DFT results

Within PBEsol on HSE06 geometries, a Ge–Sc defect pair (Ge$_{Zr}$–Sc$_{Zr}$) in monoclinic ZrO$_{2}$ in P2$_{1}$/c (charge 0, spin 1/2, about C1 symmetry, nucleus: Zr with 7 O at 2.04 to 2.33 Å, 2.17 Å from the atom with the most spin) (remark: a lower, rearranged state exists; the isotropic part lacks core polarization) is found to have an axial ⁹¹Zr hyperfine coupling b (A∥ = a + 2b) of -0.86 MHz. Within HSE, a C–Ga defect pair (C$_{O}$–Ga$_{Hf}$) in ordered Hf$_{0.5}$Zr$_{0.5}$O$_{2}$ in Pc (polar orthorhombic phase, Hf and Zr in alternate (001) planes, charge 0, spin 1/2, on the O site with 2 Hf and 1 Zr at a mean 2.11 Å, about C1 symmetry, nucleus: Zr with 7 O at 2.08 to 2.24 Å, 3.1 Å from the atom with the most spin) (remark: this charge is never the stable one; the isotropic part lacks core polarization) is found to have an axial ⁹¹Zr hyperfine coupling b (A∥ = a + 2b) of -1.76 MHz.